DFT results

Q: What does r2SCAN give for tetragonal YPO4 (space group I-42m) (remark: the crystal is unstable)?
A: The energy release (−ΔE) for reaction with water ice is 0.18 eV per molecule.